DFT results

PBE gives NaCrO2 (No. 166) a density of 3.524 g/cm³, a mean distance to the nearest neighbour of 2.051 Å, a lattice constant a of 3.048 Å, a lattice constant c of 18.80 Å and a mean distance from the Na site to its 2 nearest neighbours of 2.139 Å.
PBE gives TiGe (No. 216) a density of 4.008 g/cm³, a mean distance to the nearest neighbour of 2.531 Å, a lattice constant a of 5.845 Å and a mean distance from the Ti site to its 4 nearest neighbours of 2.531 Å. When TiGe (orthorhombic, Pmm2) is measured, the density is 5.86 g/cm³.
PBE gives CdZn2Se3 (No. 9) a density of 5.210 g/cm³, a mean distance to the nearest neighbour of 2.513 Å, a lattice constant a of 7.205 Å, a lattice constant b of 12.52 Å, a lattice constant c of 7.188 Å and a β of the conventional cell of 109.2 °.
PBE gives Ga3As3N8 (No. 6) a density of 4.971 g/cm³, a mean distance to the nearest neighbour of 1.844 Å, a lattice constant a of 7.979 Å, a lattice constant b of 3.103 Å, a lattice constant c of 8.185 Å and a β of the conventional cell of 115.8 °.